Simulation summary

vdW-DF-cx predicts that SrRhAl6 [P4/mmm] (remark: doubtful: it includes the strain energy of another functional's geometry) has a formation energy of -0.44 eV per atom.
MS-B86bl predicts that hexagonal NiCo$_2$SiGe [P-6m2, No. 187] (at 12 GPa) has a volume of 11.4 Å³ per atom.
HSE06+D3 predicts that orthorhombic Sc$_4$Se$_3$SCl$_4$ [Fmm2, No. 42] has a mean distance from Se to its 4 nearest neighbours of 2.682 Å.
HSE06 predicts that trigonal Hf$_2$S$_2$SeTe [P3m1, No. 156] (on the lattice of Ti2S2SeTe) has a density of states within about 0.2 eV of the Fermi level of 0.207 states/eV per atom.
rVV10 predicts that trigonal HfWSe$_2$Te$_2$ [P3m1, No. 156] (on the lattice of VWSe2Te2) has a lowest optical phonon at the zone centre (negative if imaginary) of 23.08 cm⁻¹.
r2SCANh gives tetragonal SnGeSi$_6$ [P-42m, No. 111] (+2.4% biaxial strain in the (001) plane, other dimensions held) a calculated band gap of 0.84 eV.
PET-OMat-S (machine-learned potential) gives Ni2GeO4 [Fd-3m] (-2% biaxial strain in the (001) plane) a volume of 10.1 Å³ per atom.
PBEsol predicts that Hg6S3SeTe2 [C2/m] has a density of 9.817 g/cm³, a mean distance to the nearest neighbour of 2.729 Å, a lattice constant a of 13.48 Å, a lattice constant b of 3.983 Å, a lattice constant c of 11.43 Å and a β of the conventional cell of 115.8 °.
LDA gives Cu3Au-type MnNi$_3$ a net magnetic moment of 0.96 μB per atom. In experiments on it, the saturation moment per atom is 1.1 μB (Cu3Au type, 0 K, ordered).
r²SCAN predicts that tetragonal AlBN$_2$ [P-4m2, No. 115] (+1.5% biaxial strain in the (110) plane) (remark: doubtful: two programs disagree under PBEsol) has a lattice thermal conductivity along the c axis at 300 K of 68.63 W/(m K).
r²SCAN predicts that monoclinic Mg$_3$Zn$_3$HfO$_8$ [C2/m, No. 12] has a volume of 10.6 Å³ per atom.
HSE06 gives Pt3InSb [P-6m2] (on the lattice of Ni3InSb) a density of states within about 0.2 eV of the Fermi level of 0.249 states/eV per atom.
PBEsol+DMFT predicts that tetragonal ZrNiSi$_2$ [P4mm, No. 99] has a largest lasting moment of a d shell in the paramagnet of 0.000 μB, a largest instantaneous moment of a d shell of 0.966 μB and a mass enhancement of the quasiparticles of 1.046.
HSE06+D3(BJ) predicts that monoclinic ZrSnS$_4$ [P2/m, No. 10] has a mean electron effective mass of 0.39 electron masses.
PBEsol gives monoclinic Nb$_4$VCrC$_2$N$_4$ [Cm, No. 8] a lowest optical phonon at the zone centre (negative if imaginary) of 174.5 cm⁻¹.
TM predicts that monoclinic MgMoSe$_4$ [P2/c, No. 13] has a density of states within about 0.4 eV of the Fermi level of 0.416 states/eV per atom.